Calculated properties

Calculations on ZnHgSeTe in Cm with HISS yield a direction-averaged hole mass mh (harmonic mean) of 0.215 m_e.
With DFT (r2SCAN), we obtain for Cd2 Mg2 S1 Te3 in Cm a direction-averaged hole mass mh (harmonic mean) of 0.391 m_e, a largest normal-mode wavenumber at the simulation cell's Brillouin-zone center of 330.5 cm^-1 and an alloy formation enthalpy from the Cm parent compounds MgCdS2 and MgCdTe2 of 11.76 meV/atom.